Computed values

## hydrogen interstitial near the interface between monoclinic HfO₂(001) and amorphous SiO₂, depth of 0.2 Å in amorphous SiO₂ from interface 2, 1 O neighbor(s) in charge state +2, 1 Hf and 1 Si neighbor(s) in charge state -1
HISS results
remark: one site in one model; the same calculation in HSE06 missed its lab check
transition level above valence band of monoclinic HfO2 (+2/+1): 0.12 eV
transition level above valence band of monoclinic HfO2 (+1/-1): 4.84 eV